Task: estimate the r²SCAN result for Hg$_{3}$PbTe$_{4}$ [Amm2, no. 38].
Answer: volume 39 Å³/atom

Q: What does PET-OMat-S (machine-learned potential) give for Mg$_{4}$Pb$_{4}$SSe$_{4}$Te$_{3}$ [P1, no. 1]?
A: The volume is 27 Å³/atom.